First-principles data

Task: estimate the r²SCAN+rVV10 result for HfPd₂Te₃ (P2₁/m).
Answer: electric field gradient Vzz at Hf -6.00 ×10²¹ V/m², hafnium electric field gradient (EFG) asymmetry parameter 0.70, magnitude of CQ(Hf) 489 MHz and highest nuclear quadrupole resonance frequency of hafnium 99.3 MHz

Q: What does r²SCAN+rVV10 give for RbHgTlTe (F-43m)?
A: The mean Bader charge on rubidium atoms is 0.75 e, the mean Bader charge on mercury atoms is -0.14 e, the mean Bader charge on thallium atoms is 0.38 e and the mean Bader charge on tellurium atoms is -0.99 e.

Q: What does r2SCAN give for MgZrAl (P-62m)?
A: The DOS at EF is 0.58 per eV per atom.

Q: What does r2SCAN give for o-B₁₂C₂Mg?
A: The formation enthalpy is -0.19 eV atom⁻¹.

Task: estimate the r2SCAN result for Al₄Ca₂Pd₃Zn (P-4m2).
Answer: shortest Pd–Al bond length 2.48 Å, shortest Zn–Al bond length 2.53 Å and shortest Ca–Al bond length 3.27 Å

Task: estimate the r2SCAN result for MgZn₂Zr (P4/mmm).
Answer: lightness in the CIE L*a*b* color space 75, colour parameter a* 0.00, yellowness (b*) 9 and C* value in CIELAB color space 9

Task: estimate the r2SCAN result for Au₅Pt₄ (I4/mmm).
Answer: ε2^inter(3 eV) 10 and ε2^inter(5 eV) 5.4

Task: estimate the r2SCAN result for Tl3Cr2PuS6 (C2/m).
Answer: formation enthalpy -1.03 eV atom⁻¹

Q: What does HSE06 give for O₆SrTeZr (P-31c)?
A: The calculated Eg is 4.81 eV.

Q: What does r2SCAN give for Ag₂Cr₂S₆V (C2/m)?
A: The electric field gradient Vzz at Cr is 1.90 ×10²¹ V/m², the chromium electric field gradient (EFG) asymmetry parameter is 0.68, the magnitude of CQ(Cr) is 6.91 MHz, the highest nuclear quadrupole resonance frequency of chromium is 3.71 MHz, the electric field gradient Vzz at V is 5.36 ×10²¹ V/m² and the vanadium electric field gradient (EFG) asymmetry parameter is 0.09.

Q: What does r²SCAN+rVV10 give for Ca6As2PI3 (C2/m)?
A: The shortest Ca–P bond length is 2.85 Å, the shortest Ca–As bond length is 2.90 Å and the shortest Ca–I bond length is 3.36 Å.

Task: estimate the r2SCAN result for Ge₂IrSm (Immm).
Answer: average interband ε₂ between 800 and 2500 nm 25

Task: estimate the r2SCAN result for TaVMn2Ir2Al2 (P-4m2).
Answer: plasma frequency ωp 0.55 eV, Fermi-surface rms average of vF 1.95 ×10⁵ m/s, product of resistivity and mean free path 342 ×10⁻¹⁶ Ω m², ωp,min 0.54 eV, maximum plasma frequency 0.58 eV and ρλ along the most favorable axis 321 ×10⁻¹⁶ Ω m²

Q: What does r²SCAN+rVV10 give for BaCaMnTe₃ (Cmcm)?
A: The size of the spin moment per manganese atom with spin-orbit interaction included is 4.28 μ_B.

Task: estimate the r2SCAN result for SrRhCuSb2 (P4/nmm).
Answer: shortest Cu–Sb bond length 2.58 Å, shortest Rh–Sb bond length 2.65 Å and shortest Sr–Rh bond length 3.43 Å

Q: What does r2SCAN give for Nb3GaN (Cmcm)?
A: The mean Bader charge on niobium atoms is 0.96 e, the mean Bader charge on gallium atoms is -1.12 e and the mean Bader charge on nitrogen atoms is -1.76 e.